First-principles data

Ta3WTi2C6 [P-3m1, No. 164], ε_[11-20] = -0.5%, uniaxial; optB88-vdW; electronic density of states near the Fermi level (within about 0.4 eV) 0.332 states/eV per atom